With DFT-r2SCAN, we obtain for an ordered alloy with Sb substituting for 1 of 4 As atoms in gallium(III) arsenide (GaAs) in F-43m (P-43m Ga4As3Sb cell, zero net charge, (111)[11-2] shear deformation with all other strains free to relax) a length of the most stretched Ga–As bond at 38.5% shear strain of 2.575 Å and a length of the most stretched Ga–As bond at 42% shear strain of 2.587 Å.